Within LDA, SrAg₂Te₂ (space group I4/mmm, #139) is found to have a cell volume per atom of 25.4 Å³ per atom.
SrLiCu2 (space group R-3m) was studied in LDA+SOC (remark: doubtful), where its DOS within ~0.2 eV of EF equals 0.367 states/eV per atom.